Calculated properties

## Hg6Se4TeS (space group Cm, no. 8)
vdW-DF-C09 results
alloy formation enthalpy from the P3m1 parent compounds Hg3Se2Te and Hg3Se2S: -1.097 meV atom⁻¹